BH on Ru(10-15); rev-vdW-DF2 (remark: this method missed its lab check); formation energy with BH3(g) and H2(g) as reference states -2.27 eV
atomic H adsorbed on Mo(110) precovered with 8.0 Cl per nm², 1.12 nm² cell; optB88-vdW//rev-vdW-DF2 (remark: the same calculation in rev-vdW-DF2 missed its lab check on clean surfaces); formation energy referenced to gas-phase H2 -0.42 eV; adsorption energy difference from the bare surface (positive if weaker) 0.25 eV